Calculated properties

crystal	space group	method	surface energy [J/m²]
tetragonal Zn₄Ir₂Ac(221) surface	No. 136	r2SCAN	1.27